First-principles data

Task: estimate the DFT-r2SCAN result for a lead-for-aluminum substitution (PbAl) (site 2 of 3) in orthorhombic La2PtCu3Al4 [C222] (1/12 substitution).
Answer: substitutional energy 0.42 eV

Q: What does PET-OMAD-S (machine-learned potential) give for Zn substituting for Cu in stannite Cu2HgSnSe4 [I-42m] (1 in 8)?
A: The substitutional energy is -0.54 eV.

Q: What does MACE-MPA-0 (machine-learned potential) give for a bismuth-for-silicon substitution (BiSi) in hexagonal pentatitanium trisilicide [P63/mcm] (1/18 substitution)?
A: The substitutional energy is 2.31 eV.

Q: What does DFT-r2SCAN give for a zinc-for-mercury substitution (ZnHg) (next to 4 Te) in tetragonal Hg4STe3 [P-4m2] (1/16 substitution)?
A: The substitutional energy is -0.71 eV.

Q: What does DFT-PBEsol give for a gallium-for-aluminum substitution (GaAl) (13-fold site) in cubic Ti6Ir7Al16 [Fm-3m] (1/16 substitution)?
A: The substitutional energy is 0.57 eV.

Task: estimate the BLYP result for a thallium-for-indium substitution (TlIn) in cubic ZnIn2 [Fm-3m] (1/16 substitution) (remark: doubtful: it includes the strain energy of another functional's geometry).
Answer: substitutional energy 0.22 eV

Task: estimate the PET-OMAD-S (machine-learned potential) result for a boron-for-carbon substitution (BC) (site 3 of 3) in monoclinic Ta3Mo5C4N4 [Cm] (1/8 substitution).
Answer: substitutional energy 0.54 eV

Q: What does DFT-r2SCAN give for a carbon-for-boron substitution (CB) (9-fold site) in monoclinic Ba2Pd5B4 [C2/m] (1/12 substitution)?
A: The substitutional energy is 0.65 eV.

Task: estimate the DFT-r2SCAN result for F substituting for O in LaTiO3 [R-3c] (1 in 18).
Answer: substitutional energy 1.26 eV

Task: estimate the DFT-PBEsol result for an aluminum-for-magnesium substitution (AlMg) in orthorhombic Mg3La4 [Cmmm] (1/12 substitution).
Answer: substitutional energy -0.55 eV

Q: What does DFT-r2SCAN give for a carbon-for-nitrogen substitution (CN) (site 3 of 4) in tetragonal HfTi5N6 [P4/mmm] (1/24 substitution) (remark: doubtful)?
A: The substitutional energy is 1.50 eV.

Q: What does rev-vdW-DF2 give for an antimony-for-tellurium substitution (SbTe) (next to 2 Pb and 4 Sn) in orthorhombic PbSn3Te4 [Cmmm] (1/16 substitution)?
A: The substitutional energy is 0.96 eV.

Q: What does PET-OMAD-S+D3(BJ) (machine-learned potential) give for a tin-for-arsenic substitution (SnAs) (site 6 of 6) in monoclinic In2Ga2PAs3 [Pm] (1/12 substitution)?
A: The substitutional energy is 1.20 eV.

Task: estimate the r2SCAN+rVV10 result for a cadmium-for-gallium substitution (CdGa) in cubic MnAu2Ga [Fm-3m] (1/8 substitution).
Answer: substitutional energy -0.13 eV

Task: estimate the DFT-r2SCAN result for a molybdenum-for-ruthenium substitution (MoRu) in tetragonal Ti4RuNi3 [P4/mmm] (1/4 substitution).
Answer: substitutional energy 0.98 eV

Task: estimate the DFT-HSE06 result for a nickel-for-aluminum substitution (NiAl) (site 2 of 7) in monoclinic MoAl4 [Cm] (1/24 substitution) (remark: doubtful: it includes the strain energy of another functional's geometry).
Answer: substitutional energy 1.78 eV

Task: estimate the DFT-r2SCAN result for an oxygen-for-carbon substitution (OC) in tetragonal SrMo2Si2C [P4/mmm] (1/4 substitution).
Answer: substitutional energy -2.98 eV

Q: What does DFT-HSE06 give for a niobium-for-molybdenum substitution (NbMo) in tetragonal MoPd6Zn [P4/mmm] (1/4 substitution)?
A: The substitutional energy is -2.22 eV.

Task: estimate the DFT (LDA) result for a lithium-for-nickel substitution (LiNi) in orthorhombic NiCuGa4 [Fmmm] (1/4 substitution) (remark: doubtful: it includes the strain energy of another functional's geometry).
Answer: substitutional energy 0.86 eV

Q: What does r2SCAN+rVV10 give for a sulfur-for-oxygen substitution (SO) in anti-CdI2-type dititanium monoxide (1/9 substitution)?
A: The substitutional energy is 4.03 eV.

Task: estimate the PBEsol+D3(BJ) result for Te substituting for Se in Ge2S3Se [Cm] (1 in 6) (remark: doubtful: it includes the strain energy of another functional's geometry).
Answer: substitutional energy 0.57 eV

Task: estimate the PET-OMAD-S (machine-learned potential) result for a palladium-for-germanium substitution (PdGe) in monoclinic indium digermanate (1/6 substitution).
Answer: substitutional energy 6.17 eV

Task: estimate the DFT-PBEsol result for Na substituting for Ta (12-fold site) in Ta3B2 [P4/mbm] (1 in 18).
Answer: substitutional energy 4.17 eV

Q: What does r2SCAN+D3(BJ) give for a germanium-for-arsenic substitution (GeAs) in hexagonal Rb2NaAs [P63/mmc] (1/8 substitution)?
A: The substitutional energy is 2.18 eV.

Q: What does optB86b-vdW give for Mn substituting for In in Ni3In [Pm-3m] (1 in 8) (remark: doubtful: it includes the strain energy of another functional's geometry)?
A: The substitutional energy is 0.11 eV.

Task: estimate the DFT (LDA) result for a molybdenum-for-tantalum substitution (MoTa) in trigonal Hf2Ta2CN3 [P-3m1] (1/8 substitution) (remark: doubtful: it includes the strain energy of another functional's geometry).
Answer: substitutional energy 1.37 eV

Q: What does DFT-PBEsol give for Ga substituting for Si (site 2 of 3) in BaSi6 [Cmcm] (1 in 36)?
A: The substitutional energy is -0.30 eV.

Task: estimate the MS-PBEl result for a phosphorus-for-oxygen substitution (PO) in monoclinic molybdenum trichloride oxide [C2] (1/6 substitution) (remark: doubtful: it includes the strain energy of another functional's geometry).
Answer: substitutional energy 3.96 eV

Q: What does GAM give for a platinum-for-copper substitution (PtCu) in stannite Cu2HgSiTe4 [I-42m] (1/8 substitution)?
A: The substitutional energy is 0.43 eV.

Q: What does SevenNet-0 (machine-learned potential) give for a tin-for-antimony substitution (SnSb) in monoclinic In3P2Sb [P21] (1/4 substitution)?
A: The substitutional energy is 0.41 eV.

Q: What does MACE-MPA-0 (machine-learned potential) give for an indium-for-aluminum substitution (InAl) in cubic W3Al [Pm-3n] (1/8 substitution)?
A: The substitutional energy is 2.08 eV.

Q: What does DFT-HSE06 give for a lead-for-indium substitution (PbIn) (site 2 of 2) in monoclinic YSc3In2N6 [Pm] (1/4 substitution) (remark: doubtful: it includes the strain energy of another functional's geometry)?
A: The substitutional energy is 3.17 eV.